Relaxed structures from a DFT study of the etch step (*C)Si(OH)3 + H2O(g) + H2O(g) → *CH + H2O(g) + Si(OH)4(g) (H2O breaking the last Si-C back bond, with a second H2O as the proton's relay; once the site has reacted with 2 H2O) on 4H-SiC(0001), with one H on each top Si atom

They can include metastable forms, forms that only their symmetry keeps from distorting, and reference structures, such as a clean host or a free molecule. Many lattices were held, and may come from another functional. Learned potentials proposed many of the starting structures, and made any amorphous part.

A slab (48 C, 24 H, 1 O and 48 Si atoms), relaxed in r2SCAN+rVV10 with the first 36 atoms held:
121
Lattice="10.6518 0 0 -5.3259 9.2248 0 0 0 25" pbc="T T F"
H 0 0 6
H 5.326 0 6
H 2.663 1.537 6
H 7.989 1.537 6
H 0 3.075 6
H 5.326 3.075 6
H -2.663 4.612 6
H 2.663 4.612 6
H 0 6.15 6
H 5.326 6.15 6
H -2.663 7.687 6
H 2.663 7.687 6
C 0 0 7.098
C 5.326 0 7.098
C 2.663 1.537 7.098
C 7.989 1.537 7.098
C 0 3.075 7.098
C 5.326 3.075 7.098
C -2.663 4.612 7.098
C 2.663 4.612 7.098
C 0 6.15 7.098
C 5.326 6.15 7.098
C -2.663 7.687 7.098
C 2.663 7.687 7.098
Si 3.551 0 7.729
Si 8.877 0 7.729
Si 0.888 1.537 7.729
Si 6.214 1.537 7.729
Si -1.775 3.075 7.729
Si 3.551 3.075 7.729
Si 0.888 4.612 7.729
Si 6.213 4.612 7.729
Si -1.775 6.15 7.729
Si 3.551 6.15 7.729
Si -4.438 7.687 7.729
Si 0.888 7.687 7.729
C 3.551 0 9.617
C 8.876 0 9.617
C 0.888 1.537 9.616
C 6.213 1.537 9.617
C -1.775 3.075 9.617
C 3.551 3.075 9.617
C 0.888 4.612 9.617
C 6.213 4.612 9.617
C -1.775 6.15 9.617
C 3.551 6.15 9.617
C -4.438 7.687 9.617
C 0.887 7.687 9.617
Si 0 0 10.246
Si 5.326 -0.001 10.247
Si 2.663 1.537 10.246
Si 7.988 1.537 10.246
Si 0 3.075 10.246
Si 5.326 3.075 10.247
Si -2.663 4.613 10.248
Si 2.664 4.612 10.247
Si 0 6.15 10.247
Si 5.326 6.15 10.248
Si -2.663 7.687 10.248
Si 2.663 7.687 10.246
C 0 0 12.129
C 2.663 1.537 12.13
C 7.988 1.537 12.131
C 0 3.075 12.13
C 5.326 3.074 12.132
C -2.663 4.613 12.132
C 2.664 4.612 12.131
C 0 6.149 12.132
C 5.327 6.15 12.132
C -2.663 7.687 12.133
C 2.663 7.687 12.13
C 0 9.223 12.131
Si 1.775 0 12.765
Si 7.101 0 12.765
Si -0.887 1.536 12.762
Si 4.438 1.537 12.765
Si 1.776 3.075 12.764
Si 7.101 3.075 12.766
Si -0.888 4.612 12.766
Si 4.439 4.612 12.768
Si -3.551 6.15 12.771
Si 1.776 6.149 12.765
Si -0.888 7.686 12.768
Si 4.438 7.687 12.764
C 1.775 0 14.655
C 7.101 0 14.659
C -0.887 1.536 14.655
C 4.438 1.537 14.656
C 1.775 3.075 14.658
C 7.104 3.079 14.66
C -0.892 4.612 14.659
C 4.439 4.612 14.661
C -3.549 6.148 14.666
C 1.776 6.15 14.656
C -0.888 7.687 14.662
C 4.438 7.687 14.655
Si 5.325 0.001 15.276
Si 2.663 1.536 15.273
Si 7.989 1.538 15.265
Si -0.001 3.074 15.265
Si 5.326 3.074 15.278
Si -2.666 4.618 15.274
Si 2.663 4.613 15.276
Si 0.001 6.149 15.278
Si 5.324 6.151 15.283
Si -2.663 7.69 15.283
Si 2.664 7.687 15.273
Si -5.325 9.223 15.272
H -0.001 0.001 16.763
H 5.328 0.006 16.766
H 2.662 1.537 16.762
H 7.997 1.54 16.759
H -0.007 3.069 16.759
H 5.315 3.057 16.766
H 2.658 4.613 16.766
H 0.02 6.15 16.766
H 5.302 6.167 16.769
H -2.667 7.717 16.77
H 2.664 7.687 16.763
O -2.724 4.721 16.916
H -2.304 4.038 17.446

A slab (48 C, 26 H, 2 O and 48 Si atoms), relaxed in r2SCAN+rVV10 with the first 36 atoms held:
124
Lattice="10.6518 0 0 -5.3259 9.2248 0 0 0 25" pbc="T T F"
H 0 0 6
H 5.326 0 6
H 2.663 1.537 6
H 7.989 1.537 6
H 0 3.075 6
H 5.326 3.075 6
H -2.663 4.612 6
H 2.663 4.612 6
H 0 6.15 6
H 5.326 6.15 6
H -2.663 7.687 6
H 2.663 7.687 6
C 0 0 7.098
C 5.326 0 7.098
C 2.663 1.537 7.098
C 7.989 1.537 7.098
C 0 3.075 7.098
C 5.326 3.075 7.098
C -2.663 4.612 7.098
C 2.663 4.612 7.098
C 0 6.15 7.098
C 5.326 6.15 7.098
C -2.663 7.687 7.098
C 2.663 7.687 7.098
Si 3.551 0 7.729
Si 8.877 0 7.729
Si 0.888 1.537 7.729
Si 6.214 1.537 7.729
Si -1.775 3.075 7.729
Si 3.551 3.075 7.729
Si 0.888 4.612 7.729
Si 6.213 4.612 7.729
Si -1.775 6.15 7.729
Si 3.551 6.15 7.729
Si -4.438 7.687 7.729
Si 0.888 7.687 7.729
C 8.872 0.011 9.618
C 0.89 1.534 9.6
C 6.209 1.539 9.621
C -1.779 3.079 9.624
C 3.556 3.073 9.619
C 0.891 4.613 9.61
C 6.217 4.612 9.628
C -1.778 6.146 9.624
C 3.556 6.152 9.619
C 0.889 7.691 9.6
C 6.21 7.685 9.621
C -1.78 9.213 9.619
Si -0.001 0.005 10.236
Si 2.661 1.531 10.233
Si 0.005 3.067 10.225
Si 2.667 4.613 10.241
Si 0.005 6.158 10.226
Si 2.661 7.693 10.233
Si -0.002 9.219 10.238
Si 7.98 1.549 10.261
Si 5.331 3.078 10.264
Si 7.986 4.613 10.276
Si 5.331 6.146 10.264
Si -2.672 7.675 10.263
C -0.004 0.011 12.111
C 2.659 1.524 12.106
C 0.015 3.059 12.092
C 2.665 4.613 12.122
C 0.015 6.167 12.093
C 2.657 7.699 12.104
C -0.005 9.214 12.114
C 7.972 1.558 12.158
C 5.331 3.08 12.159
C -2.647 4.613 12.189
C 5.331 6.145 12.16
C -2.68 7.665 12.162
Si 4.429 1.523 12.735
Si 1.786 3.064 12.735
Si -0.827 4.613 12.698
Si 1.785 6.16 12.738
Si 4.428 7.703 12.731
Si 7.09 0.007 12.758
Si 9.755 1.543 12.753
Si 4.428 4.612 12.792
Si -0.897 7.681 12.759
Si -3.561 9.217 12.76
Si 7.096 3.097 12.857
Si 7.095 6.125 12.862
C 7.069 0.015 14.648
C 4.394 1.49 14.591
C 9.737 1.554 14.649
C 1.797 3.052 14.621
C -0.687 4.613 14.553
C 1.793 6.172 14.625
C 4.39 7.741 14.583
H -1.755 4.61 14.719
C 4.402 4.613 14.694
C -0.916 7.671 14.655
C -3.582 9.209 14.65
C 7.031 3.086 14.806
C 7.026 6.135 14.82
Si 10.619 0.004 15.249
Si 2.65 1.507 15.242
Si 0.047 3.041 15.219
Si 0.042 6.181 15.242
Si 2.648 7.718 15.242
Si 7.964 1.537 15.313
Si 5.2 3.005 15.317
Si 2.63 4.613 15.264
Si 5.186 6.231 15.316
Si -2.687 7.686 15.324
Si -0.033 9.221 15.252
Si 7.406 4.609 15.891
H 5.284 0.027 16.742
H 2.661 1.519 16.732
H 0.079 3.068 16.714
H 0.07 6.156 16.731
H 4.926 6.498 16.743
H 2.665 7.712 16.731
H 5.277 9.205 16.739
H 8.021 1.443 16.799
H 4.964 2.731 16.752
H 2.563 4.608 16.752
H -2.631 7.785 16.808
H -1.138 4.388 16.887
O -2.07 4.564 17.035
O 6.206 4.659 17.027
H 6.434 4.256 17.87

A slab (48 C, 26 H, 2 O and 48 Si atoms), relaxed in r2SCAN+rVV10 with the first 36 atoms held:
124
Lattice="10.6518 0 0 -5.3259 9.2248 0 0 0 25" pbc="T T F"
H 0 0 6
H 5.326 0 6
H 2.663 1.537 6
H 7.989 1.537 6
H 0 3.075 6
H 5.326 3.075 6
H -2.663 4.612 6
H 2.663 4.612 6
H 0 6.15 6
H 5.326 6.15 6
H -2.663 7.687 6
H 2.663 7.687 6
C 0 0 7.098
C 5.326 0 7.098
C 2.663 1.537 7.098
C 7.989 1.537 7.098
C 0 3.075 7.098
C 5.326 3.075 7.098
C -2.663 4.612 7.098
C 2.663 4.612 7.098
C 0 6.15 7.098
C 5.326 6.15 7.098
C -2.663 7.687 7.098
C 2.663 7.687 7.098
Si 3.551 0 7.729
Si 8.877 0 7.729
Si 0.888 1.537 7.729
Si 6.214 1.537 7.729
Si -1.775 3.075 7.729
Si 3.551 3.075 7.729
Si 0.888 4.612 7.729
Si 6.213 4.612 7.729
Si -1.775 6.15 7.729
Si 3.551 6.15 7.729
Si -4.438 7.687 7.729
Si 0.888 7.687 7.729
C 3.553 0.004 9.6
C 8.872 0.003 9.619
C 0.887 1.543 9.619
C 6.216 1.535 9.622
C -1.777 3.078 9.628
C 3.563 3.077 9.62
C 0.889 4.609 9.622
C 6.218 4.611 9.623
C -1.777 6.145 9.623
C 3.546 6.15 9.6
C -4.439 7.689 9.608
C 0.88 7.678 9.62
Si -0.001 0.002 10.239
Si 2.67 1.539 10.234
Si 2.67 4.614 10.239
Si 5.316 6.15 10.225
Si -2.658 7.696 10.225
Si 2.658 7.682 10.234
Si -0.005 9.22 10.239
Si 7.987 1.543 10.262
Si -0.004 3.079 10.261
Si 5.341 3.073 10.263
Si -2.662 4.611 10.275
Si -0.006 6.136 10.263
C 2.678 1.54 12.107
C 2.676 4.614 12.117
C 5.302 6.154 12.089
C -2.655 7.71 12.089
C 2.654 7.676 12.107
C -5.325 9.224 12.117
C -0.008 9.214 12.117
C 7.988 1.544 12.157
C -0.005 3.079 12.157
C 5.354 3.071 12.164
C -2.672 4.629 12.187
C -0.011 6.124 12.163
Si 1.781 0.011 12.738
Si 1.797 3.074 12.733
Si -3.585 6.21 12.699
Si 4.425 7.688 12.738
Si 1.765 9.206 12.733
Si -0.881 1.527 12.773
Si 4.451 1.532 12.764
Si 4.452 4.61 12.764
Si 1.774 6.136 12.764
Si -0.892 7.674 12.764
Si 7.126 3.086 12.856
Si -0.91 4.596 12.856
C -3.654 6.328 14.542
C 1.787 0.023 14.621
C 1.85 3.059 14.594
C 4.412 7.689 14.621
C 1.752 9.152 14.594
C -0.869 1.505 14.67
C 4.469 1.516 14.655
C 4.474 4.598 14.659
H 7.529 5.404 14.706
C 1.778 6.112 14.655
C -0.893 7.649 14.66
C 7.155 3.015 14.815
C -0.863 4.535 14.814
Si 2.697 1.53 15.246
Si 2.653 7.654 15.246
Si -5.307 9.192 15.249
Si 7.989 1.383 15.264
Si 0.134 2.997 15.266
Si 5.341 3.055 15.324
Si 2.692 4.589 15.257
Si 0.009 6.126 15.324
Si 5.295 6.174 15.265
Si -2.668 7.726 15.266
Si 0.006 9.188 15.257
Si -2.357 4.085 15.909
H 7.97 1.106 16.723
H 2.673 1.545 16.735
H 0.383 2.877 16.725
H 2.667 4.558 16.747
H 5.226 6.232 16.744
H 2.651 7.683 16.736
H -2.684 7.818 16.744
H -5.294 9.168 16.741
H 0.045 9.195 16.747
H 5.237 3.051 16.81
O -3.043 5.284 16.821
H 0.065 6.214 16.81
H 9.214 2.433 17.326
O -1.889 3.276 17.278
H -2.923 5.076 17.754

A slab (48 C, 28 H, 3 O and 48 Si atoms), relaxed in r2SCAN+rVV10 with the first 36 atoms held:
127
Lattice="10.6518 0 0 -5.3259 9.2248 0 0 0 25" pbc="T T F"
H 0 0 6
H 5.326 0 6
H 2.663 1.537 6
H 7.989 1.537 6
H 0 3.075 6
H 5.326 3.075 6
H -2.663 4.612 6
H 2.663 4.612 6
H 0 6.15 6
H 5.326 6.15 6
H -2.663 7.687 6
H 2.663 7.687 6
C 0 0 7.098
C 5.326 0 7.098
C 2.663 1.537 7.098
C 7.989 1.537 7.098
C 0 3.075 7.098
C 5.326 3.075 7.098
C -2.663 4.612 7.098
C 2.663 4.612 7.098
C 0 6.15 7.098
C 5.326 6.15 7.098
C -2.663 7.687 7.098
C 2.663 7.687 7.098
Si 3.551 0 7.729
Si 8.877 0 7.729
Si 0.888 1.537 7.729
Si 6.214 1.537 7.729
Si -1.775 3.075 7.729
Si 3.551 3.075 7.729
Si 0.888 4.612 7.729
Si 6.213 4.612 7.729
Si -1.775 6.15 7.729
Si 3.551 6.15 7.729
Si -4.438 7.687 7.729
Si 0.888 7.687 7.729
C 8.869 0.012 9.624
C 0.889 1.538 9.604
C 6.214 1.537 9.626
C 3.564 3.074 9.624
C 8.872 3.078 9.63
C 0.89 4.611 9.61
C 6.219 4.61 9.63
C -1.78 6.141 9.627
C 3.552 6.151 9.606
C 0.884 7.685 9.605
C 6.211 7.688 9.611
C -1.776 9.219 9.607
Si -0.001 0.005 10.234
Si 2.665 1.533 10.229
Si 0.003 3.073 10.238
Si 2.668 4.613 10.234
Si 0 6.147 10.239
Si 5.324 6.151 10.24
Si -2.666 7.685 10.242
Si 2.659 7.687 10.229
Si -0.004 9.218 10.236
Si 7.98 1.553 10.274
Si 5.344 3.074 10.274
Si 7.985 4.606 10.288
C -0.003 0.006 12.107
C 2.666 1.528 12.097
C 0.009 3.068 12.108
C 2.669 4.612 12.106
C 0.003 6.147 12.114
C 5.319 6.154 12.113
C -2.669 7.686 12.12
C 2.654 7.686 12.096
C -0.007 9.212 12.111
C 7.975 1.559 12.19
C 5.351 3.074 12.19
C -2.66 4.615 12.221
Si 4.431 1.517 12.744
Si 1.79 3.066 12.727
Si 1.776 6.145 12.74
Si 4.424 7.697 12.725
Si -3.556 9.222 12.743
Si 1.762 9.209 12.743
Si -0.878 1.54 12.762
Si -0.851 4.605 12.773
Si 4.435 4.621 12.761
Si 7.08 6.173 12.785
Si -0.895 7.674 12.756
Si 7.115 3.101 12.923
C -0.883 1.531 14.646
C 4.394 1.471 14.612
C 1.815 3.045 14.591
C -0.734 4.577 14.642
C 4.426 4.613 14.642
C 1.779 6.128 14.626
C 4.392 7.71 14.588
C -3.574 9.215 14.629
C 1.741 9.158 14.611
C 6.995 6.258 14.664
C -0.906 7.657 14.651
H -1.755 4.52 14.997
H 7.451 5.344 15.032
C 7.027 2.957 15.062
Si 2.64 1.507 15.234
Si 2.647 4.589 15.235
Si 2.647 7.655 15.229
Si -0.018 9.195 15.243
Si 5.312 9.201 15.239
Si 8.013 1.376 15.277
Si 0.078 3.026 15.28
Si 5.161 3.011 15.288
Si 0.022 6.144 15.275
Si 5.236 6.194 15.274
Si -2.678 7.705 15.285
H 5.333 0.002 16.736
H 8.211 1.061 16.723
H 2.646 1.517 16.724
H 0.368 2.883 16.725
H 4.814 3.02 16.731
H 2.621 4.581 16.727
H 4.962 6.378 16.716
H 2.652 7.666 16.72
H 5.313 9.169 16.729
H 0.049 6.182 16.764
H -2.651 7.749 16.773
Si 7.334 3.534 16.884
O -1.724 3.76 17.12
O 6.631 4.939 17.314
H 5.844 4.866 17.862
H 7.005 1.585 17.991
O 6.762 2.513 18.037
H -1.412 3.685 18.027

A slab (48 C, 28 H, 3 O and 48 Si atoms), relaxed in r2SCAN+rVV10 with the first 36 atoms held:
127
Lattice="10.6518 0 0 -5.3259 9.2248 0 0 0 25" pbc="T T F"
H 0 0 6
H 5.326 0 6
H 2.663 1.537 6
H 7.989 1.537 6
H 0 3.075 6
H 5.326 3.075 6
H -2.663 4.612 6
H 2.663 4.612 6
H 0 6.15 6
H 5.326 6.15 6
H -2.663 7.687 6
H 2.663 7.687 6
C 0 0 7.098
C 5.326 0 7.098
C 2.663 1.537 7.098
C 7.989 1.537 7.098
C 0 3.075 7.098
C 5.326 3.075 7.098
C -2.663 4.612 7.098
C 2.663 4.612 7.098
C 0 6.15 7.098
C 5.326 6.15 7.098
C -2.663 7.687 7.098
C 2.663 7.687 7.098
Si 3.551 0 7.729
Si 8.877 0 7.729
Si 0.888 1.537 7.729
Si 6.214 1.537 7.729
Si -1.775 3.075 7.729
Si 3.551 3.075 7.729
Si 0.888 4.612 7.729
Si 6.213 4.612 7.729
Si -1.775 6.15 7.729
Si 3.551 6.15 7.729
Si -4.438 7.687 7.729
Si 0.888 7.687 7.729
C 3.549 0.001 9.604
C 8.875 0 9.606
C 0.882 1.55 9.624
C 6.214 1.535 9.611
C -1.776 3.08 9.63
C 3.556 3.077 9.607
C 0.888 4.612 9.626
C 6.224 4.612 9.628
C -1.776 6.144 9.63
C 3.555 6.148 9.605
C -4.438 7.69 9.61
C 0.881 7.675 9.624
Si -0.003 0.004 10.234
Si 2.666 1.542 10.229
Si 7.989 1.535 10.24
Si 5.33 3.074 10.242
Si 2.671 4.612 10.236
Si 5.328 6.151 10.239
Si -2.662 7.691 10.237
Si 2.665 7.683 10.229
Si -0.004 9.221 10.234
Si -0.008 3.09 10.274
Si -2.655 4.612 10.288
Si -0.009 6.134 10.274
C -0.003 0.005 12.106
C 2.67 1.545 12.098
C 7.989 1.53 12.113
C 5.33 3.07 12.12
C 2.678 4.612 12.111
C 5.327 6.154 12.113
C -2.662 7.698 12.108
C 2.668 7.68 12.096
C -0.004 9.219 12.107
C -0.012 3.097 12.19
C 7.985 4.613 12.221
C -0.012 6.127 12.19
Si 1.775 0.017 12.727
Si 4.443 1.534 12.743
Si 1.796 3.078 12.744
Si 1.795 6.146 12.743
Si 4.442 7.69 12.74
Si 1.774 9.207 12.725
Si 9.758 1.53 12.762
Si 7.092 3.045 12.785
Si 4.454 4.612 12.756
Si -3.563 6.185 12.772
Si -0.895 7.694 12.761
Si -0.917 4.611 12.923
C 1.781 0.048 14.592
C -0.882 1.526 14.642
C 4.458 1.522 14.63
C 1.855 3.069 14.612
C 1.849 6.153 14.612
C -3.597 6.3 14.64
C -0.885 7.694 14.644
C 4.455 7.7 14.626
C 1.779 9.173 14.588
C 7.061 2.929 14.665
C 4.474 4.612 14.651
H 7.625 3.78 15.034
H -3.037 5.445 14.996
C -0.749 4.607 15.064
Si 2.701 1.532 15.235
Si 2.698 4.611 15.244
Si 2.698 7.689 15.23
Si -5.298 9.222 15.236
Si 0.027 9.224 15.238
Si 7.996 1.436 15.273
Si 0.138 2.964 15.288
Si 5.318 3.053 15.286
Si 5.321 6.171 15.275
Si 0.127 6.251 15.277
Si -2.66 7.778 15.279
H 5.38 0.015 16.729
H 7.97 1.104 16.715
H 2.689 1.532 16.724
H 0.306 2.659 16.731
H 2.658 4.617 16.737
H 0.296 6.586 16.722
H 2.686 7.688 16.72
H -2.678 8.089 16.726
H -5.278 9.204 16.727
H 5.267 3.055 16.773
H 5.274 6.176 16.764
Si -1.402 4.577 16.888
O -2.416 5.827 17.123
O 8.404 3.255 17.324
H 8.879 2.6 17.843
O -0.225 4.606 18.033
H 0.44 5.297 17.988
H -2.543 6.107 18.034

A slab (48 C, 28 H, 3 O and 48 Si atoms), relaxed in r2SCAN+rVV10 with the first 36 atoms held:
127
Lattice="10.6518 0 0 -5.3259 9.2248 0 0 0 25" pbc="T T F"
H 0 0 6
H 5.326 0 6
H 2.663 1.537 6
H 7.989 1.537 6
H 0 3.075 6
H 5.326 3.075 6
H -2.663 4.612 6
H 2.663 4.612 6
H 0 6.15 6
H 5.326 6.15 6
H -2.663 7.687 6
H 2.663 7.687 6
C 0 0 7.098
C 5.326 0 7.098
C 2.663 1.537 7.098
C 7.989 1.537 7.098
C 0 3.075 7.098
C 5.326 3.075 7.098
C -2.663 4.612 7.098
C 2.663 4.612 7.098
C 0 6.15 7.098
C 5.326 6.15 7.098
C -2.663 7.687 7.098
C 2.663 7.687 7.098
Si 3.551 0 7.729
Si 8.877 0 7.729
Si 0.888 1.537 7.729
Si 6.214 1.537 7.729
Si -1.775 3.075 7.729
Si 3.551 3.075 7.729
Si 0.888 4.612 7.729
Si 6.213 4.612 7.729
Si -1.775 6.15 7.729
Si 3.551 6.15 7.729
Si -4.438 7.687 7.729
Si 0.888 7.687 7.729
C 8.869 0.011 9.624
C 0.889 1.538 9.605
C 6.213 1.538 9.626
C 3.564 3.074 9.624
C 8.872 3.078 9.63
C 0.89 4.611 9.61
C 6.218 4.61 9.63
C -1.781 6.141 9.628
C 3.551 6.152 9.606
C 0.884 7.684 9.607
C 6.211 7.688 9.61
C -1.776 9.22 9.607
Si -0.001 0.004 10.234
Si 2.666 1.533 10.23
Si 0.003 3.073 10.238
Si 2.668 4.614 10.234
Si 0 6.146 10.24
Si 5.324 6.151 10.239
Si -2.666 7.685 10.24
Si 2.658 7.688 10.23
Si -0.004 9.218 10.237
Si 7.979 1.553 10.275
Si 5.344 3.074 10.276
Si 7.984 4.606 10.288
C -0.003 0.005 12.106
C 2.667 1.528 12.098
C 0.008 3.069 12.109
C 2.669 4.614 12.107
C 0.002 6.145 12.117
C 5.318 6.154 12.111
C -2.669 7.687 12.117
C 2.652 7.686 12.1
C -0.007 9.213 12.113
C 7.975 1.559 12.191
C 5.351 3.074 12.191
C -2.662 4.616 12.22
Si 4.432 1.519 12.748
Si 1.792 3.066 12.725
Si 1.775 6.145 12.742
Si 4.424 7.696 12.726
Si -3.555 9.223 12.742
Si 1.762 9.21 12.748
Si -0.878 1.538 12.759
Si -0.856 4.603 12.773
Si 4.436 4.622 12.763
Si 7.078 6.175 12.78
Si -0.896 7.675 12.754
Si 7.115 3.101 12.93
C -0.88 1.527 14.64
C 4.397 1.473 14.618
C 1.819 3.045 14.587
C -0.743 4.57 14.65
C 4.427 4.614 14.643
C 1.776 6.127 14.633
C -0.906 7.657 14.649
C 4.391 7.708 14.589
C -3.572 9.216 14.628
C 1.742 9.159 14.619
C 6.994 6.261 14.657
H -1.769 4.494 14.998
H 7.448 5.343 15.014
C 7.035 2.96 15.053
Si 2.643 1.507 15.237
Si 2.65 4.587 15.239
Si 2.648 7.656 15.235
Si 5.312 9.2 15.238
Si 8.016 1.377 15.282
Si 0.087 3.016 15.27
Si 5.168 3.016 15.295
Si 0.016 6.144 15.26
Si 5.236 6.193 15.279
Si -2.679 7.705 15.279
Si -0.018 9.195 15.254
H 8.229 1.092 16.727
H 2.641 1.519 16.726
H 0.349 2.91 16.719
H 4.817 3.041 16.734
H 2.619 4.575 16.729
H 4.954 6.383 16.72
H 2.657 7.664 16.726
H -0.005 9.209 16.744
H 5.315 9.17 16.728
H 0.008 6.159 16.76
H -2.648 7.743 16.768
Si 7.357 3.527 16.885
O 6.679 4.973 17.214
O -1.727 3.634 17.314
H -1.333 4.508 17.395
O 6.684 2.486 17.963
H 6.079 4.987 17.966
H 7.291 1.841 18.335

A slab (48 C, 28 H, 3 O and 48 Si atoms), relaxed in r2SCAN+rVV10 with the first 36 atoms held:
127
Lattice="10.6518 0 0 -5.3259 9.2248 0 0 0 27.5" pbc="T T F"
H 0 0 6
H 5.326 0 6
H 2.663 1.537 6
H 7.989 1.537 6
H 0 3.075 6
H 5.326 3.075 6
H -2.663 4.612 6
H 2.663 4.612 6
H 0 6.15 6
H 5.326 6.15 6
H -2.663 7.687 6
H 2.663 7.687 6
C 0 0 7.098
C 5.326 0 7.098
C 2.663 1.537 7.098
C 7.989 1.537 7.098
C 0 3.075 7.098
C 5.326 3.075 7.098
C -2.663 4.612 7.098
C 2.663 4.612 7.098
C 0 6.15 7.098
C 5.326 6.15 7.098
C -2.663 7.687 7.098
C 2.663 7.687 7.098
Si 3.551 0 7.729
Si 8.877 0 7.729
Si 0.888 1.537 7.729
Si 6.214 1.537 7.729
Si -1.775 3.075 7.729
Si 3.551 3.075 7.729
Si 0.888 4.612 7.729
Si 6.213 4.612 7.729
Si -1.775 6.15 7.729
Si 3.551 6.15 7.729
Si -4.438 7.687 7.729
Si 0.888 7.687 7.729
C 8.87 0.012 9.623
C 0.889 1.539 9.603
C 6.214 1.538 9.624
C 3.564 3.074 9.622
C 8.872 3.079 9.628
C 0.89 4.611 9.608
C 6.218 4.611 9.628
C -1.78 6.141 9.625
C 3.551 6.152 9.604
C 0.884 7.685 9.604
C 6.211 7.689 9.609
C -1.776 9.22 9.605
Si -0.001 0.006 10.232
Si 2.665 1.533 10.228
Si 0.003 3.073 10.235
Si 2.668 4.614 10.232
Si 0 6.148 10.236
Si 5.324 6.151 10.237
Si -2.666 7.685 10.239
Si 2.659 7.688 10.227
Si -0.004 9.218 10.233
Si 7.98 1.553 10.272
Si 5.344 3.075 10.272
Si 7.985 4.606 10.285
C -0.002 0.007 12.104
C 2.667 1.528 12.095
C 0.01 3.069 12.105
C 2.669 4.613 12.103
C 0.004 6.148 12.109
C 5.319 6.155 12.109
C -2.669 7.686 12.115
C 2.654 7.686 12.095
C -0.007 9.213 12.107
C 7.975 1.56 12.188
C 5.351 3.074 12.188
C -2.66 4.616 12.215
Si 4.431 1.518 12.741
Si 1.791 3.067 12.723
Si 1.776 6.146 12.736
Si 4.424 7.698 12.721
Si -3.555 9.223 12.739
Si 1.762 9.21 12.74
Si -0.878 1.541 12.757
Si -0.85 4.606 12.766
Si 4.435 4.622 12.757
Si 7.08 6.174 12.778
Si -0.895 7.674 12.751
Si 7.115 3.102 12.92
C -0.882 1.532 14.639
C 4.394 1.471 14.609
C 1.816 3.047 14.588
C -0.734 4.578 14.633
C 4.426 4.614 14.636
C 1.779 6.13 14.622
C -0.906 7.657 14.644
C 4.393 7.711 14.584
C -3.573 9.216 14.625
C 1.741 9.159 14.608
C 6.996 6.258 14.657
H -1.755 4.52 14.987
H 7.451 5.343 15.023
C 7.027 2.958 15.055
Si 2.64 1.508 15.231
Si 2.648 4.591 15.231
Si 2.648 7.656 15.225
Si -0.018 9.194 15.239
Si 5.313 9.203 15.234
Si 8.014 1.377 15.271
Si 0.078 3.027 15.274
Si 5.161 3.012 15.282
Si 0.021 6.144 15.269
Si 5.236 6.195 15.267
Si -2.678 7.705 15.279
H 5.333 -0.001 16.732
H 8.215 1.064 16.716
H 2.646 1.518 16.72
H 0.366 2.887 16.719
H 4.814 3.022 16.725
H 2.622 4.582 16.722
H 4.962 6.379 16.71
H 2.654 7.668 16.716
H 5.314 9.17 16.724
H 0.046 6.181 16.758
H -2.65 7.748 16.767
Si 7.332 3.534 16.877
O -1.726 3.767 17.111
O 6.627 4.938 17.308
H 5.832 4.864 17.844
H 6.998 1.581 17.974
O 6.761 2.51 18.027
H -1.412 3.693 18.016
